DFT results

orthorhombic Fe2CrO4 (Imma, No. 74) by MACE-MPA-0 (machine-learned potential) => bulk elastic modulus 156 GPa
hexagonal WO3 (P6/mmm) by PBE => bulk elastic modulus 177 GPa [measured: WO3 (P21/c): bulk modulus 27 GPa]
SnSSe (P3m1), on the lattice of ZrSSe by PET-OMAD-S+D3(BJ) (machine-learned potential) => bulk elastic modulus 52 GPa
Pd (Fm-3m) by r2SCAN => bulk elastic modulus 185 GPa [measured: bulk modulus 180.8 GPa (300 K)]